First-principles data

With PBEsol on rescaled r2SCAN geometries, we obtain for helium hopping between interstitial positions in hexagonal pentatitanium trisilicide [No. 193] (remark: not checked against measurements) a migration barrier for diffusion along [001] (without zero-point energy) of 0.44 eV and a migration barrier for diffusion along [001] (with zero-point energy from r2SCAN) of 0.38 eV.